According to RPBE, a single W atom adsorbed on Mo(110) at a biaxial strain of −3% (remark: the same calculation in r2SCAN+rVV10 missed its lab check on metal adatoms) has an adsorption energy referenced to the isolated gas-phase atom (negative if bound) of -5.980 eV.
At the RPBE level, an isolated Mn adatom on Ag(111) under 3% biaxial tensile strain (remark: the same calculation in r2SCAN+rVV10 missed its lab check on metal adatoms) shows an adsorption energy referenced to the isolated gas-phase atom (negative if bound) of -1.467 eV.
At the GGA-PBEsol level, a single Ag atom adsorbed on Ir(111) at a biaxial strain of −3% (remark: the same calculation in r2SCAN+rVV10 missed its lab check on metal adatoms) shows an adsorption energy referenced to the isolated gas-phase atom (negative if bound) of -2.762 eV.
At the GGA-PBEsol level, a single B atom adsorbed on Ta(110) (remark: not checked against measurements) shows an adsorption energy referenced to the isolated gas-phase atom (negative if bound) of -6.852 eV.
At the rev-vdW-DF2 level, a single Pd adatom on Ru(0001), with a full layer of H in fcc hollows (remark: the same calculation in r2SCAN+rVV10 missed its lab check on metal adatoms) shows an adsorption energy referenced to the isolated gas-phase atom (negative if bound) of -3.090 eV.
According to GGA-PBEsol, a single S adatom on Cu(110) (remark: not checked against measurements) has an adsorption energy referenced to the isolated gas-phase atom (negative if bound) of -5.400 eV.
According to r²SCAN+rVV10, a single Mg atom adsorbed on W(211) (remark: this method missed its lab check on metal adatoms; the program warned about an electronic state; the slab's magnetism may be an artefact) has an adsorption energy referenced to the isolated gas-phase atom (negative if bound) of -2.863 eV.
According to rev-vdW-DF2, Pd_1 on monolayer WSe2 (remark: the same calculation in r2SCAN+rVV10 missed its lab check on metal adatoms) has an adsorption energy referenced to the isolated gas-phase atom (negative if bound) of -1.966 eV.
At the GGA-PBEsol level, a single Sb atom adsorbed on Pd(100) (remark: not checked against measurements) shows an adsorption energy referenced to the isolated gas-phase atom (negative if bound) of -5.701 eV.
At the r²SCAN+rVV10 level, a single Al atom adsorbed on Pt(111) at a biaxial strain of −3% (remark: this method missed its lab check on metal adatoms; probably depends on the cell's size; the program warned about an electronic state) shows an adsorption energy referenced to the isolated gas-phase atom (negative if bound) of -5.216 eV.
At the RPBE level, a single C atom adsorbed on Au(100) (remark: not checked against measurements) shows an adsorption energy referenced to the isolated gas-phase atom (negative if bound) of -4.204 eV.
According to GGA-PBEsol, a single N adatom on monolayer 1T-ZrS2 (remark: not checked against measurements; the adatom is metastable, as it's lower once it enters or rearranges the surface) has an adsorption energy referenced to the isolated gas-phase atom (negative if bound) of -2.663 eV.
According to RPBE, a single Mg adatom on Al(111) (remark: the same calculation in r2SCAN+rVV10 missed its lab check on metal adatoms) has an adsorption energy referenced to the isolated gas-phase atom (negative if bound) of -0.816 eV.
At the rev-vdW-DF2 level, a single Hf adatom on bare TaC(100) (remark: the same calculation in r2SCAN+rVV10 missed its lab check on metal adatoms) shows an adsorption energy referenced to the isolated gas-phase atom (negative if bound) of -4.687 eV.
According to GGA-PBEsol, a single Y atom adsorbed on Ti(0001) (remark: the same calculation in r2SCAN+rVV10 missed its lab check on metal adatoms; the program warned about an electronic state) has an adsorption energy referenced to the isolated gas-phase atom (negative if bound) of -5.149 eV.